Calculations on a vacancy of C next to a vacancy of C in 4H-SiC (P63mc) (4H polytype, charge 0, on the C site with 4 Si at 1.89 Å, atom: Si with 3 C at 1.85 to 1.87 Å, 2.0 Å from the defect) with r²SCAN (remark: the vacancy's electrons may be shared out unevenly) yield a Si Bader charge q (ground state) of 2.21 e and a change in Si Bader charge relative to the perfect crystal of -0.53 e.

With r²SCAN, we obtain for Al on Si's site next to C on O's site in α-quartz SiO2 (P3221) (charge +1) a 2-atom average of the Si net atomic charge (Bader) at 3.4 Å from the defect center of 3.22 e, an O Bader charge (one atom, 3.4 Å from the defect center) of -1.60 e, an O Bader charge (one atom, 3.6 Å from the defect center) of -1.62 e, an O Bader charge (one atom, 3.8 Å from the defect center) of -1.61 e, an O Bader charge (one atom, 3.9 Å from the defect center) of -1.61 e and a Si Bader charge (one atom, 3.9 Å from the defect center) of 3.22 e.

With r²SCAN, we obtain for Si at an W site in a-W36Si14N50 (averaged over sites) (remark: a learned potential made the glass) a QTAIM charge of Si of 2.00 e, a volume of the Bader basin of Si of 8.1 Å³, a Si magnetic moment of 0.0 Bohr magnetons and a d_min(Si–X), X = any neighbouring atom of 1.76 Å.

With r2SCAN (VASP), we obtain for silicon on a phosphorus site at an antiphase domain boundary lying on (110) in gallium phosphide (F-43m) (after in-plane rigid-body translation from the ideal configuration, in the -1 charge state) a silicon Bader net charge at the nearest site to the fault plane of 0.3 e, a closest silicon–phosphorus contact at the position nearest the plane of the fault of 2.262 Å, an off-center displacement of Si at the site closest to the fault plane of 0.02 Å, a QTAIM charge of Si at a site remote from the fault of -0.1 e, a d_min(Si–Ga) far from the fault of 2.349 Å and an off-center displacement of Si far from the fault of 0.01 Å.